DFT results

## selenium–krypton neutral-atom pair in isolation, lowest electronic state found, interaction energy divided by the bare nuclear Coulomb repulsion
scalar-relativistic r2SCAN results
remark: not checked against measurements
ratio of the interatomic potential to the unscreened nuclear Coulomb repulsion at 0.7 Å: 0.0245
ratio of the interatomic potential to the unscreened nuclear Coulomb repulsion at 0.8 Å: 0.0169
ratio of the interatomic potential to the unscreened nuclear Coulomb repulsion at 0.9 Å: 0.0121
ratio of the interatomic potential to the unscreened nuclear Coulomb repulsion at 1 Å: 0.00892
ratio of the interatomic potential to the unscreened nuclear Coulomb repulsion at 1.1 Å: 0.00658
ratio of the interatomic potential to the unscreened nuclear Coulomb repulsion at 1.2 Å: 0.00483

## OSG network (SiCOH) of composition Si₂₇C₁₈O₄₅H₅₄ with 1.5 silicon atoms per CH3 group, one NH3 molecule, in one cell's bottleneck (nearest atom of the empty glass 1.89 Å from its center), at the TS, where the tightest contact is H···H at 1.87 Å
r2SCAN+rVV10 results
remark: the glass is a bond-switching model; a lower path may be missing
guest harm. vib. freq. (7th highest, glass fixed): 430 1/cm
guest harm. vib. freq. (8th highest, glass fixed): 320 1/cm
guest harm. vib. freq. (9th highest, glass fixed): 260 1/cm
guest harm. vib. freq. (10th highest, glass fixed): 220 1/cm
guest harm. vib. freq. (11th highest, glass fixed): 180 1/cm

## a-InZnO (In:Zn = 1:3), In atom (bonded to 5 O; 3.69 Å from the defect) at an O vacancy holding two H (charge 0; as two H on metals; the missing O was bonded to 1 In and 3 Zn; nearest metals Zn at 2.1 Å, Zn at 2.1 Å, Zn at 2.3 Å, In at 2.3 Å and Zn at 3.2 Å)
HSE06 on r2SCAN geometries results
remark: such values missed their lab check, which had only other elements; a learned potential made the glass
¹¹⁵In C_Q: 230 MHz

## SO₂ on the 2×1 reconstructed Si(100) surface terminated by one Cl per dimer atom, undissociated, 0.85 molecules/nm²
r2SCAN+rVV10 results
remark: at best metastable, as a reacted form is lower in r2SCAN+rVV10
E_def(surface): 0.00 eV
distortion energy of the adsorbate, E_dist,ads: 0.00 eV
interaction energy between the deformed adsorbate and the deformed surface: -0.20 eV
nonlocal correlation contribution to the adsorption energy (dispersion): -0.11 eV
adsorption ΔZPE: 0.02 eV
maximum adsorbate vibrational wavenumber (harmonic approximation): 1360 1/cm

## Mo(C₆H₆)₂* on Mo(321)
detailed balance with unit sticking on r2SCAN+rVV10//rev-vdW-DF2 results
remark: the same calculation in rev-vdW-DF2 missed its lab check on binding energies
log10(k_des/s⁻¹) at 200 °C: -41.6
log10(k_des/s⁻¹) at 300 °C: -31.4
log10(k_des/s⁻¹) at 400 °C: -24.3

## tetragonal Ta₅As₄ [I4/m], cell and coordinates from the r²SCAN meta-GGA
r2SCAN + spin-orbit coupling results
ballistic conductance per unit area across the (001) plane: 0.265 ×10¹⁵ S/m²
ballistic conductance per unit area across the (100) plane: 0.167 ×10¹⁵ S/m²
ballistic conductance per unit area across the (110) plane: 0.164 ×10¹⁵ S/m²
ballistic conductance per unit area across the (101) plane: 0.255 ×10¹⁵ S/m²
ballistic conductance per unit area across the (111) plane: 0.248 ×10¹⁵ S/m²

## the reaction CHC(C)CHCHC* → CHCHC* + CHCC* on Si-terminated NiSi2(111)
harmonic transition-state theory on r2SCAN+rVV10//rev-vdW-DF2 results
remark: the same calculation in rev-vdW-DF2 missed its lab check on barriers; the surface itself rearranges
decadic logarithm of the forward rate coefficient in s⁻¹ at 200 °C: 3.0
decadic logarithm of the forward rate coefficient in s⁻¹ at 300 °C: 4.8
decadic logarithm of the forward rate coefficient in s⁻¹ at 400 °C: 6.0
log10 of the reverse rate coefficient in s⁻¹ per surface site at 300 °C, for unit coverages of the reacting species: 8.1

## tetragonal Y₂MgGe₂ [P4/mbm], cell and coordinates from the r²SCAN meta-GGA
HSE06 + Boltzmann transport with a constant relaxation time results
remark: the same calculation in r2SCAN missed its lab check on Hall coefficients for a constant mean free path
ordinary Hall effect (OHE) coefficient in a weak a-axis magnetic field at 295 K (negative for electrons): -2.50 ×10⁻¹⁰ m³/C
295 K low-field ordinary Hall coefficient (B along c, electrons negative, holes positive): 19.1 ×10⁻¹⁰ m³/C
ordinary ⟨RH⟩ (295 K, B → 0, orientation average): 4.69 ×10⁻¹⁰ m³/C

## Ir(111) with adsorbed cyclo-C(C)CHCHCHCH
optB88-vdW//rev-vdW-DF2 results
remark: the same calculation in rev-vdW-DF2 missed its lab check
formation energy referenced to gas-phase CH₄ and H₂: 5.96 eV

## bare (0001) face of beta-Si₃N₄, surface N atom (bonded to 2 Si, and to Si of the adsorbate; 0.2 Å below the adsorbate-free surface's top heavy atom) beside reacted SiH4 (split into SiH3 (on N and Si) and H (on Si)), surface concentration Γ = 0.67 nm⁻²
r2SCAN+rVV10 results
remark: the surface is metastable, as it has a lower form; other products may be lower
shortest N–Si bond length: 1.75 angstrom
longest N–Si bond length: 1.76 angstrom
substrate–adsorbate bond distance d(N–Si): 1.70 angstrom

## gas-phase reaction MoCl5(OSiMe3) → MoCl5 + OSiMe3
ωB97M-V//PBE0-D3(BJ) results
remark: not checked against measurements; unsure, as CCSD(T) disagrees
bond dissociation enthalpy at 298 K: 220.9 kJ mol⁻¹
Gibbs free energy of reaction at 298 K and 1 bar: 166 kJ mol⁻¹
Gibbs free energy of reaction at 500 K and 1 bar: 126 kJ mol⁻¹
Gibbs free energy of reaction at 700 K and 1 bar: 86 kJ mol⁻¹

## Zr-substituted SnO₂ (P42/mnm, 3.12% of the Sn sublattice, dopant concentration 8.6×10²⁰ cm⁻³), periodic dopants in the neutral charge state, lattice vectors of the r2SCAN-relaxed undoped host, spin-orbit effects omitted
TASK on r2SCAN geometries results
remark: not checked against measurements
number of free carriers each dopant contributes to the host bands: 0.00

## gaseous BOBr, name: bromooxoboron
ωB97X-D3(BJ) results
harmonic wavenumber of normal mode 1 of 4 in order of increasing frequency: 392 1/cm
harmonic wavenumber of normal mode 2 of 4 in order of increasing frequency: 394 1/cm
harmonic wavenumber of normal mode 3 of 4 in order of increasing frequency: 556 1/cm
harmonic wavenumber of normal mode 4 of 4 in order of increasing frequency: 2028 1/cm

## single W adatom on α-cristobalite SiO2(101) with 4.9 F per nm², unreacted adsorbed state
HSE06+D3(BJ)//r2SCAN+rVV10 results
remark: the same calculation in r2SCAN+rVV10 missed its lab check; rests on an intact structure that is metastable against reacting with the surface
adatom adsorption energy vs. free atom, sign chosen so that positive means bound: 0.35 eV

## H_i in the interfacial region of SiO₂ on Si(110), 7.7 Å from interface 1 into the Si, q = +1: bonded to 2 Si, q = -1: bonded to 1 Si
HSE results
remark: one site in one model; shallow levels aren't counted
q(EF = E_VBM), Si: 1 e
most stable charge state for a Fermi level at the Si conduction-band edge: -1 e

## helium–manganese neutral-atom pair in isolation, ΔE = E_pair − ΣE_atom, lowest electronic state identified
scalar-relativistic CCSD(T) results
remark: not checked against measurements
V(r = 3.25 Å): 0.042 eV

## Ta(NH2)Cp(CO)3 adsorbed on N-terminated ε-TaN(10-11)
optB88-vdW//rev-vdW-DF2 results
remark: the same calculation in rev-vdW-DF2 missed its lab check
formation energy (reference states: Ta(s), CH₄(g), H₂O(g), NH₃(g), H₂(g)): 5.47 eV

## Si (Fd-3m) with Bi on 0.463% of the Si sites (2.3×10²⁰ cm⁻³), periodic array of neutral dopants, at the undoped r2SCAN lattice, no spin-orbit coupling
r²SCAN results
remark: not checked against measurements
band velocity at the Fermi surface normalized to the undoped band's (corrected for the dopant array's band folding): 0.95
spectral weight retained by the unfolded band at EF: 95 %
Bi band character at EF: 3.6 %
projected weight of the undoped band on the atom to be replaced, at the Fermi surface: 0.5 %

## 4H-SiC [P63mc], interstitial N next to interstitial N, 4H polytype, charge -2, Cs symmetry, local vibrational mode: the 3rd highest of 6 found about its light atoms, shared by the defect's N and N
PBEsol at r2SCAN's lattice results
remark: further local modes may be missing
harmonic frequency: 1022 1/cm

## glassy InGaZnO₄, Ga atom (bonded to 4 O; 3.60 Å from the defect) at an O vacancy (charge +2; the missing O was bonded to 2 In and 1 Zn; nearest metals In at 2.0 Å, In at 2.1 Å, Zn at 2.8 Å, Zn at 3.5 Å and Ga at 3.6 Å)
LAK on r2SCAN geometries results
remark: such values missed their lab check; a learned potential made the glass; includes a lasting rearrangement of the glass; the sign means little, as η is near 1
⁷¹Ga quadrupole coupling C_Q (eQV_zz/h): 14.2 MHz

## monoclinic HfO2 [P21/c], Os on Hf's site, net spin 3 μB at charge +1 and 2 μB at charge 0
DD-r2SCAN results
remark: such values missed their lab check
vertical PL energy, conduction band electron captured by the defect at q = +1: 2.61 eV
vertical optical ionization energy, electron to the conduction band, initial charge state 0: 4.36 eV

## 4H-SiC (P63mc) with In on 2.08% of the Si sites (1.0×10²¹ cm⁻³), periodic array of neutral dopants, site beside 4 C (hexagonal), at the undoped r2SCAN lattice, site symmetry 3m, no spin-orbit coupling
HSE06 on r2SCAN geometries results
remark: not checked against measurements; another form is close in energy, and other methods may prefer it; its carriers are neither clearly free nor bound
band velocity relative to the undoped band's (corrected for the array's band folding, valence band, at the level that one hole per dopant would reach): 0.79
unfolded valence-band spectral weight retained at the filling level for one hole per dopant atom: 66 %
share of the band on In (valence band, at the level that one hole per dopant would reach): 7.1 %
share of the band on the replaced atom before doping (valence band, at the level that one hole per dopant would reach): 0.5 %

## gaseous TiEtCl⁻, quartet, rearranged, anion of: chloro(ethyl)titanium
ωB97X-D3(BJ) results
remark: a ground state's spin is unsure
Hirshfeld charge on Ti: -0.13 e
Hirshfeld charge on Cl: -0.44 e
net Hirshfeld spin population at the Ti site: 2.85
net Hirshfeld spin population at the Cl site: 0.05

## gas-phase dissociative ionization e⁻ + AlMe(NH2)2 → Al(NH2)2⁺ + CH3 + 2 e⁻
B2GP-PLYP-D3(BJ)//ωB97X-D3(BJ) results
remark: not checked against measurements
thermochemical threshold Eth(0 K): 10.17 eV